Calculations on Mo1 Rb4 S4 [P-43m] with DFT (LDA) (remark: doubtful: it includes the strain energy of another functional's geometry) yield an enthalpy of formation of -0.93 eV atom⁻¹.

Calculations on Al1 Ge1 La1 Pt1 [Cmcm] with vdW-DF3-opt2 (remark: doubtful: it includes the strain energy of another functional's geometry) yield an enthalpy of formation of -1.04 eV atom⁻¹.

Calculations on Ca1 I1 P1 Zr1 [R3m] with MS0 yield an enthalpy of formation of -1.11 eV atom⁻¹.

With rev-vdW-DF2, we obtain for AgAuBr4 [C2/m] an enthalpy of formation of -0.40 eV atom⁻¹.

Calculations on Ge2 O8 Si1 Sn1 [P-4] with MACE-MPA-0 (machine-learned potential) yield an enthalpy of formation of -2.00 eV atom⁻¹.

With DFT (LDA), we obtain for Ag2 Al1 Te4 Zn1 [Ama2] (remark: doubtful: it includes the strain energy of another functional's geometry) an enthalpy of formation of -0.18 eV atom⁻¹.

With DFT (PBEsol), we obtain for B1 Cu2 In1 O4 [I-4] an enthalpy of formation of -1.28 eV atom⁻¹.

Calculations on Ag1 Sn1 [Cmmm] with DFT (PBEsol) yield an enthalpy of formation of 0.08 eV atom⁻¹.